AlIr (Pm-3m, no. 221), randomly placed Ir atoms on Al sites, 11.8 per 100 lattice sites, or 24% of the Al sites, atoms at rest, averaged over directions by LDA + Kubo-Greenwood on PBEsol geometries (remark: not checked against measurements; spin-orbit coupling, which is left out, would probably raise it; a cell changed shape, which a film might not allow) => ρ_res 187 micro-ohm cm, residual resistivity per unit defect concentration 16 μΩ cm per % of sites